Computed values

PBE+D3(BJ) predicts that WNbS2Se2 [P3m1] has a crystallographic density Dx of 7.175 g/cm3, a mean nearest-neighbor separation of 2.478 Å, a lattice parameter along the a axis of 3.286 Å, a length of lattice vector c of 12.34 Å and a mean distance between the niobium site and the 6 closest atoms of 2.514 Å. rev-vdW-DF2 predicts that a two-dimensional structure of TaWMoS6 (biaxial in-plane strain ε = +1.2%) has a density of electronic states g(E) within roughly 0.2 eV on either side of the Fermi level of 0.275 states/eV per atom.